Calculated properties

Task: estimate the DD-r2SCANH result for a chlorine atom occupying a bromine lattice site (Cl<sub>Br</sub>) in KIBr<sub>2</sub> (space group No. 166) (1 in 14).
Answer: calculated widest band gap in the vicinity of the Fermi level 4.451 eV and calculated HOMO-LUMO gap 4.451 eV

Q: What does HSE06 give for a neutral Sb vacancy (9-fold site) in K2NaInSb2 (space group Cmce) (24-atom cell)?
A: The calculated widest band gap in the vicinity of the Fermi level is 0.396 eV, the calculated HOMO-LUMO gap is 0.279 eV, the net μ<sub>spin</sub> per cell is 1 Bohr magnetons and the largest local magnetic moment (spin contribution) is 0.104 Bohr magnetons.

Task: estimate the r2SCAN result for the neutral oxygen interstitial (O<sub>i</sub>) in Ga<sub>3</sub>PSb<sub>2</sub> (space group No. 146) (24-atom cell).
Answer: calculated widest band gap in the vicinity of the Fermi level 0.225 eV and calculated HOMO-LUMO gap 0.225 eV

Q: What does evGW0@r2SCAN give for BeZnSe<sub>2</sub> (space group No. 26)?
A: The calculated widest band gap in the vicinity of the Fermi level is 3.860 eV and the calculated HOMO-LUMO gap is 3.860 eV.